Simulation summary

amorphous Ga-Zn oxide (Ga:Zn = 1:5), O atom (bonded to 3 Zn; 3.19 Å from the defect) at interstitial H (charge -1; as H on metal; nearest metals Zn at 1.6 Å, Zn at 1.8 Å, Zn at 3.1 Å, Zn at 3.2 Å and Ga at 3.3 Å)
functional: HSE06 on r²SCAN geometries
remark: such values missed their lab check; a learned potential made the glass; usually not the lowest form at this charge
C_Q(¹⁷O): 5.15 MHz

a-In–Ga–Zn–O with cation ratio In:Ga:Zn = 1:1:4, O atom (bonded to 1 In, 1 Ga and 2 Zn; 2.73 Å from the defect) at an O vacancy (charge +2; the missing O was bonded to 1 In, 1 Ga and 2 Zn; nearest metals Zn at 2.1 Å, Zn at 2.3 Å, Ga at 2.3 Å, In at 2.6 Å and Ga at 2.9 Å)
functional: HSE06 on r²SCAN geometries
remark: such values missed their lab check; a learned potential made the glass
C_Q(¹⁷O): -3.22 MHz

a-In–Ga–Zn–O with cation ratio In:Ga:Zn = 1:3:2, O atom (bonded to 2 Ga and 1 Zn; 3.97 Å from the defect) at interstitial H (charge -1; as a hydroxyl; nearest metals Zn at 2.7 Å, Ga at 2.7 Å, Ga at 2.9 Å, In at 2.9 Å and Ga at 3.2 Å)
functional: LAK on r²SCAN geometries
remark: such values missed their lab check; a learned potential made the glass; metals trap two of the electrons, and in HSE06 such forms are almost never as stable as charge +1
C_Q(¹⁷O): 4.33 MHz

amorphous In-Ga-Zn oxide (In:Ga:Zn = 3:1:1), O atom (neighbours In at 2.08 Å (which has 4 O), In at 2.26 Å (4 O), In at 2.26 Å (6 O); 2.29 Å from the defect) at an O vacancy (charge 0; the missing O was bonded to 4 In; nearest metals In at 1.8 Å, In at 1.9 Å, In at 2.3 Å, In at 2.8 Å and Zn at 3.8 Å)
functional: r2SCAN
remark: such values missed their lab check; a learned potential made the glass; the structure isn't a minimum in HSE06; includes a lasting rearrangement of the glass
C_Q(¹⁷O): 6.47 MHz
electric field gradient asymmetry parameter: 0.33

a-In–Ga–Zn–O with cation ratio In:Ga:Zn = 2:1:3, O atom (bonded to 2 In and 2 Ga; 3.65 Å from the defect) at interstitial H (charge -1; as a hydroxyl; nearest metals Zn at 2.3 Å, In at 2.5 Å, Zn at 2.6 Å, In at 2.8 Å and In at 2.8 Å)
functional: r2SCAN
remark: such values missed their lab check; a learned potential made the glass; it may ionize in a larger cell; metals trap two of the electrons, and in HSE06 such forms are almost never as stable as charge +1
C_Q(¹⁷O): 2.56 MHz
electric field gradient asymmetry parameter: 0.66

a-In–Ga–Zn–O with cation ratio In:Ga:Zn = 1:4:1, O atom (bonded to 3 Ga at 1.89 Å), pristine structure from quench run 6
functional: r²SCAN with semicore states
remark: such values missed their lab check; a learned potential made the glass
C_Q(¹⁷O): 6.23 MHz

amorphous ternary oxide containing gallium and zinc in a mole ratio of 1 to 1, O atom (bonded to 2 Ga and 1 Zn; 2.69 Å from the defect) at an O vacancy holding one H (charge +1; as H on metal; the missing O was bonded to 3 Ga; nearest metals Ga at 1.9 Å, Ga at 2.4 Å, Ga at 2.8 Å, Zn at 2.9 Å and Zn at 3.4 Å)
functional: r2SCAN
remark: such values missed their lab check; a learned potential made the glass
C_Q(¹⁷O): 6.52 MHz
electric field gradient asymmetry parameter: 0.47

a-In–Ga–Zn–O with cation ratio In:Ga:Zn = 5:1:3, O atom (bonded to 2 In and 2 Zn; 3.40 Å from the defect) at an O vacancy holding one H (charge +1; as H on metal; the missing O was bonded to 2 In and 2 Zn; nearest metals Zn at 1.9 Å, Zn at 2.0 Å, In at 2.2 Å, In at 2.4 Å and Ga at 3.3 Å)
functional: r2SCAN
remark: such values missed their lab check; a learned potential made the glass
C_Q(¹⁷O): 4.26 MHz
electric field gradient asymmetry parameter: 0.70

amorphous In-Ga oxide (In:Ga = 3:1), O atom (bonded to 3 In and 1 Ga; 2.68 Å from the defect) at an O vacancy holding one H (charge +1; as H on metal; the missing O was bonded to 3 In and 1 Ga; nearest metals Ga at 2.0 Å, In at 2.1 Å, In at 2.2 Å, In at 2.4 Å and In at 3.6 Å)
functional: LAK on r²SCAN geometries
remark: such values missed their lab check; a learned potential made the glass
C_Q(¹⁷O): -1.99 MHz

amorphous ternary oxide containing gallium and zinc in a mole ratio of 5 to 1, O atom (bonded to 3 Ga; 2.89 Å from the defect) at an O vacancy (charge +2; the missing O was bonded to 2 Ga and 1 Zn; nearest metals Ga at 2.0 Å, Ga at 2.1 Å, Zn at 2.5 Å, Ga at 3.6 Å and Zn at 3.7 Å)
functional: r2SCAN
remark: such values missed their lab check; a learned potential made the glass
C_Q(¹⁷O): 5.51 MHz
electric field gradient asymmetry parameter: 0.53

amorphous ternary oxide containing indium and zinc in a mole ratio of 5 to 1, O atom (bonded to 4 In; to 3 In without the defect; 3.19 Å from the defect) at an O vacancy holding two H (charge 0; as two H on metals; the missing O was bonded to 3 In; nearest metals In at 1.8 Å, In at 2.3 Å, In at 2.4 Å, In at 3.1 Å and In at 3.3 Å)
functional: r2SCAN
remark: such values missed their lab check; a learned potential made the glass
C_Q(¹⁷O): 2.60 MHz
electric field gradient asymmetry parameter: 0.71

amorphous ternary oxide containing indium and zinc in a mole ratio of 1 to 5, O atom (bonded to 1 In and 3 Zn; 3.64 Å from the defect) at an O vacancy (charge 0; the missing O was bonded to 1 In and 3 Zn; nearest metals Zn at 1.5 Å, Zn at 2.0 Å, Zn at 2.4 Å, In at 2.5 Å and Zn at 3.1 Å)
functional: r2SCAN
remark: such values missed their lab check; a learned potential made the glass
C_Q(¹⁷O): -2.69 MHz
electric field gradient asymmetry parameter: 0.29